| Crystal | System | Method | Remark | Initial-state average ICOHP of the back bonds to As left unbroken, for surface Ga that gains 1 added Cl neighbors [eV] | Back-bond strength as mean ICOHP after modification, intact Ga–As bonds of surface Ga bonded to 1 added Cl [eV] |
|---|---|---|---|---|---|
| Cl-covered GaAs(110) at a coverage of 11.8 Cl atoms/nm², starting from the clean surface | 1.35 nm^2 surface supercell | r2SCAN+rVV10 | a rebuilt layer, which a real surface needn't reach; from a provisional projection | -4.89 | -5.09 |